First-principles data

calcium metavanadate (space group C2/m, No. 12)
functional: DFT (PBEsol)
mean electronic relative permittivity: 3.939
long-wavelength refractive index (mean over directions): 1.985

Nb₂W₃Mo₄ (space group P-3m1, No. 164)
functional: HSE06 hybrid DFT
density of states within about 0.2 eV of the Fermi level: 0.310 states/eV per atom

CrPdNi₄ (space group F-43m, No. 216)
functional: HSE06 hybrid DFT
remark: not the ground state
volume: 12.6 Å³/atom

germanium phosphide (space group R-3m, No. 166), at the lattice parameters of SiP
functional: DFT-LDA
density of states within about 0.2 eV of the Fermi level: 0.084 states/eV per atom

ScIrCo4 (space group F-43m)
functional: DFT (PBEsol)
density of states within about 0.2 eV of the Fermi level: 1.003 states/eV per atom
spin polarisation near the Fermi level: -64.46 %
largest spin moment on one atom: 1.595 μB

CdScAsSe (space group R3m, No. 160)
functional: HSE06 hybrid DFT
calculated band gap: 2.48 eV

Ta2CN (space group Amm2)
functional: DFT-LDA
calculated band gap: 0.00 eV

CdMg₂S₃ (space group I-4m2, No. 119)
functional: DFT-LDA
bulk modulus: 64 GPa